CoGaAl2O6 (space group Pc) by r²SCAN -> formation energy per atom -2.48 eV per atom
Ga3Al2O6(AsO4) (space group C2/m, No. 12) by r2SCAN+rVV10 -> modulus of rigidity 44 GPa, Young's modulus 119 GPa
ordered In0.5Al0.5P (space group Pmn2_1, No. 31) by r²SCAN -> B_0 78 GPa
monoclinic Y2MoO6 by r²SCAN -> formation energy per atom -3.21 eV per atom